Simulation summary

MgCdGe2O4 in Pmm2; rev-vdW-DF2; E_form -1.45 eV/atom
Ni3Pd2CuSn2 in Pm; PBEsol; E_form -0.26 eV/atom
Nb17O47 in P2/m, No. 10; MS-B86bl (remark: doubtful: it includes the strain energy of another functional's geometry); E_form -2.22 eV/atom
NaSrSb in P63/mmc, No. 194; MACE-MPA-0 (machine-learned potential); E_form -0.75 eV/atom
Fr2KI3 in P-3m1, P-3m1 order with 17% unlike pairs; HSE06; E_form -1.67 eV/atom
RuCo4Ni in P3m1; LDA; E_form 0.08 eV/atom
AuSeO3 in P21/m; PBEsol (remark: doubtful); E_form -0.28 eV/atom
Ir2Pb in Pnma, No. 62; HSE06; E_form 0.41 eV/atom
ScCuSSe in C2/m, No. 12; RPA@r2SCAN; E_form -1.42 eV/atom
CuSiP2 in I-42d; r²SCAN; E_form -0.18 eV/atom
ordered Hf0.5Ti0.5WSi2 in Pmmm, No. 47; PET-OMat-S (machine-learned potential); E_form -0.18 eV/atom
ordered MgSi0.5Ge0.5PAs in C2, No. 5, C2-type order, 50% pairs of dissimilar atoms; MS1 (remark: doubtful: it includes the strain energy of another functional's geometry); E_form -0.39 eV/atom
Sr4Pt3P in Pmm2, No. 25; r2SCAN+rVV10; E_form -0.95 eV/atom
YInCu2Te4 in P2/m, No. 10; r²SCAN; E_form -0.62 eV/atom
Pt12AlSi3 in P4/mmm, No. 123; mBEEF; E_form -0.52 eV/atom
Rh4CuAl5 in P4/mmm, No. 123; LAK (remark: doubtful: it includes the strain energy of another functional's geometry); E_form -0.94 eV/atom
KLiHgAs in R3m; MACE-MPA-0 (machine-learned potential); E_form -0.36 eV/atom
ZrGe2 in P6222, No. 180; MS-B86bl; E_form -0.61 eV/atom
W2CoNiAl4 in P4mm, No. 99; PET-OMat-S (machine-learned potential); E_form -0.26 eV/atom
BaGe2Te3 in P-3m1, No. 164; LDA (remark: doubtful: it includes the strain energy of another functional's geometry); E_form -0.54 eV/atom
Y3AgCd2 in P-3m1, No. 164; rev-vdW-DF2 (remark: doubtful: it includes the strain energy of another functional's geometry); E_form -0.37 eV/atom
Sr2CaNAs in Imma; BLYP+D3; E_form -1.39 eV/atom
BaNbN2O8 in P-3m1, No. 164; MS-B86bl (remark: doubtful: it includes the strain energy of another functional's geometry); E_form -0.82 eV/atom
BaAgGa3 in I4mm; SCAN+rVV10; E_form -0.44 eV/atom